DFT results

Ag-Zn compound AgZn₃ in Pmmn, no. 59 by r2SCAN meta-GGA => abs. cross section per particle volume (small sphere in water, 400–700 nm) 9.0 μm²/μm³, abs. cross section per particle volume (small sphere in water, 700–1350 nm) 4.6 μm²/μm³
Ta-Cr-Fe compound Ta₄Cr₃Fe in Pmmm, no. 47 by r2SCAN meta-GGA => abs. cross section per particle volume (small sphere in water, 400–700 nm) 8.5 μm²/μm³, abs. cross section per particle volume (small sphere in water, 700–1350 nm) 5.0 μm²/μm³